compound & symmetry & system & functional & remark & result \\
\hline
CdZn4S3Te2 & Imm2 & - & optPBE-vdW & - & theoretical band gap 0.64 eV \\
CoPd2K2S4 & Fmmm & (110) facet, 10.5 Å thin film & r²SCAN & - & electron affinity χ 4.05 eV \\
HfZrCS & R3m & neutral Zr-on-Hf antisite, 28-atom cell & HSE06 & doubtful & electronic density of states near the Fermi level (within about 0.4 eV) 0.139 states/eV per atom \\
CuNiPtTa & I-4m2 & (100) facet, 5.7 Å thin film & PBEsol & - & γ_surf 2.68 J/m² \\